Simulation summary

crystal, symmetry, case, method, remark, result
monoclinic Sr4GeTeI2, #10, -, hybrid DFT (HSE06), -, theoretical widest gap near the Fermi level 0.698 eV; theoretical gap between filled and empty levels 0.698 eV
rhombohedral CoPt3, #166, "(11-20) face, thickness t = 5.4 Å", optB88-vdW, doubtful: it includes the strain energy of another functional's geometry, surface energy 2.31 J/m2
monoclinic TeS, #5, -, r2SCAN+D3(BJ), -, energy of formation -0.02 eV/atom
tetragonal La2VIr4Si3, #115, "neutral Ir self-interstitial (Ir_i), 30 atoms per supercell, pure elements as reference", PET-OMat-S (machine-learned potential), doubtful, defect formation energy 2.65 eV